vdW-DF2 run on MgCdPbZnSe₄ in I4̄, -1% uniaxial strain along [110] finished: ΔE vs. the undeformed cell = 0.219 meV/atom, σ (uniaxial, tension positive) = -0.210 GPa
SevenNet-0 (machine-learned potential) run on HgSc₂Se₂Te₂ in C2, +3% biaxial strain in the (001) plane, other dimensions held finished: ΔE vs. the undeformed cell = 7.465 meV/atom, direction-averaged in-plane stress σip (positive for tension) = 1.100 GPa